Computed values

α-cristobalite SiO2(101) with 4.9 single silanols per nm², adsorbed product of the step In-O-H* + Hf(NMe2)4 → In-O-Hf(NMe2)3* + HNMe2 (earlier: InMe3 binds at O-H and loses Me as CH4, then H2O replaces the grafted group's Me with OH, releasing CH4 (twice)), coverage 0.61 per nm²
functional: r2SCAN on r2SCAN+rVV10 geometries
remark: the product may have lower forms
ΔVL on adsorption with respect to the adsorbate-free substrate: -1.08 eV

Y–O bond cleavage in YF2(H2O)-OY(OH)2(H2O) (a cluster model of Y2O3) by F⁻ in aqueous solution, 3 further explicit waters, etchant at 1 mol/L, a path on which the metal first binds the new group
functional: LC-ωPBE-D3(BJ)/SMD//B3LYP-D4
remark: this method missed its lab check; includes the metal's uptake of water; the metal may hold too few waters; forms with a further bridge, which can be much lower, were left out
free energy of the product complex with respect to the isolated reactants at 25 °C: -43.7 kJ/mol

a-InGaZnO4 (low density, 5.53 g/cc), 12 O atoms (those within 4 Å of the defect) at an O vacancy (charge +2; the missing O was bonded to 2 In and 1 Zn; nearest metals In at 2.2 Å, In at 2.4 Å, Zn at 2.6 Å, Zn at 3.7 Å and Zn at 3.7 Å)
functional: r²SCAN
remark: not checked against measurements; a learned potential made the glass; without the cell's charged background, about 0.2 eV higher per unit of positive charge
mean initial-state O 1s core-level shift (CLS) in binding energy vs. the same atoms without the defect: 0.22 eV

monoclinic HfO2, Pb-for-Hf substitution, net spin 1 μB at charge -1 and 0 μB at charge -2
functional: r²SCAN
remark: one charge is never the lowest (negative U)
mass-weighted lattice relaxation ΔQ between the -1 and -2 charge states: 1.69 amu^½ Å
largest single-atom relaxation between charge states -1 and -2: 0.13 Å